Computed values

compound; symmetry; case; functional; percentage ratio of third-order to harmonic forces under classical thermal sampling; percent of heat-carrying phonon scattering due to four-phonon processes; coherences' conductivity κC as a percentage of total lattice thermal conductivity
CsBa2SnS4Cl; I4/mcm; for T = 300 K; r2SCAN+rVV10; 21; 8; 15